Computed values

1. C15 SmRh2: PBE0 (remark: 4f moments left out) magnetization M 0.00 μ_B/atom [measured: saturation moment per atom = 0.177 μB (cubic Laves)]